[r2SCAN+rVV10] tetragonal Au8O3S [P-42m], -1.6% equibiaxial strain in (001): computed minimum direct energy gap = 0.653 eV
[GW (G0W0 from PBE)] griceite (lithium fluoride), under uniaxial strain of +1% in the [001] direction, other dimensions fixed: computed minimum direct energy gap = 13.20 eV; vs experimental value: unstrained LiF (Fm-3m): band gap 13.7 eV (single crystal, optical absorption)
[LDA] tetragonal potassium hexachlorostannate [P4/mnc], [001] axis strained uniaxially by -1.5%: computed minimum direct energy gap = 2.364 eV
[PBE0] orthorhombic ordered In0.5Al0.5P0.5As0.5 [Pmm2], -1.2% equibiaxial strain in (001): computed minimum direct energy gap = 2.291 eV